Simulation summary

hexagonal Mg2Mo3O8 (space group P63mc) by GGA-PBEsol (remark: doubtful: a label or description may not fit the structure that was computed) => density of states within about 0.4 eV of the Fermi energy 0.076 states/eV per atom
monoclinic CaAuMgZnGa (space group C2) by HSE => density of states within about 0.4 eV of the Fermi energy 0.403 states/eV per atom, G_Hill 23.12 GPa, Young's modulus (Voigt–Reuss–Hill average) 60.76 GPa, Poisson's ratio (Voigt–Reuss–Hill average) 0.314, polycrystalline longitudinal sound velocity 3.692 km s⁻¹, S-wave velocity of the polycrystalline material 1.923 km s⁻¹
trigonal SrBi2O6 (space group P-31m), (11-20) slab, 8.4 Å thick film by PET-MAD-S 1.6+D3(BJ) (machine-learned potential) => E_surf 1.24 J/m²
monoclinic ScAgF4 (space group P21/c), (010) slab, 5.2 Å thick film by GGA-PBEsol => conduction band minimum below the vacuum level 3.43 eV
trigonal KAgOsCl6 (space group P312) by optB86b-vdW => largest single-site spin moment (m_max) 1.345 Bohr magnetons
orthorhombic Y4CuSn8 (space group Pmm2), Lu_Y center (site 2 of 4), 1/8 substitution by PET-OMAD-S (machine-learned potential) => substitution energy E_sub 0.38 eV
rhombohedral Co3Zn (space group R-3m) by SevenNet-l3i5 (machine-learned potential) => formation energy per atom -0.02 eV atom⁻¹
A15 V3As (space group Pm-3n), Ti substituting for V, 1 in 24 by GGA-PBEsol => substitution energy E_sub 0.19 eV